Zinc incorporated on the antimony sublattice (ZnSb) in BiSb7Te12 in C2/m was studied in derived from HSE06, and from a hydrogen-like model (on r2SCAN+rVV10's band mass), and from the study of a defect (r2SCAN+rVV10, against HSE06's band edges), where its defect formation energy of ionised zinc at the valence band edge equals 0.49 eV.